Q: What does r2SCAN+rVV10 give for the etch step (*Si)SiBr3 + H2O(g) → *SiH + SiBr3(OH)(g) (H2O breaking the last Si-Si back bond) on Si(111), with one H on each top Si atom (1.15 nm² cell) (remark: its k-points omit Γ, so the gap may be too wide)?
A: The slab LUMO energy vs. vacuum after reaction, with any gas-phase product removed is -3.62 eV.